La4As3S in Cmmm by r²SCAN => volume 29 Å^3/atom
K4ThO4 in No. 2 by r²SCAN => net magnetic moment μ 0.0 μB/atom
Na3Nb4O12 in No. 1 by r²SCAN => volume 13 Å^3/atom
SrIrIn2 in Cmcm by r²SCAN => ρ_calc 8.72 g/cm^3, energy relative to competing phases -25 meV/atom, energy of cohesion 3.95 eV atom⁻¹, DOS(EF) 0.48 per eV per atom
half-Heusler ZrPtSn by HSE => computed direct band gap 2.17 eV
2H-TaSe2 in P63/mmc, wavelength: 775, thickness: 10 by r²SCAN => a* -4, CIE 1976 colour parameter b* -5, CIELAB chroma C*ab 7, solar absorptance of a flat surface 70 %, visible light transmission (VLT) at 10 nm film thickness 65 %, spectral width of the hyperbolic region 0.47 eV
La2Cu7Ga3 in No. 10 by phonons alone in r2SCAN, at 300 K => r2SCAN electron mean free path at 300 K 6.5 nm
AIS (AgInS2) in No. 33 by an optimally tuned hybrid (PBE-based, with a spin-orbit correction) => computed direct–fundamental bandgap difference (optimally tuned hybrid functional) 0.00 eV
tetragonal yttrium digermanate(101) by r²SCAN (remark: perhaps lowered by a distortion) => surface energy 1.2 J m⁻²
Y2ZnO4 in No. 12 by r2SCANh => volume 14 Å^3/atom
ordered GeTe0.75Se0.25 in No. 160 by strained cells' stresses (r2SCAN+rVV10) => P-wave modulus M as provided to AMSET 73 GPa
hexagonal Sb2Te by r2SCAN+rVV10 => net magnetic moment μ 0.0 μB/atom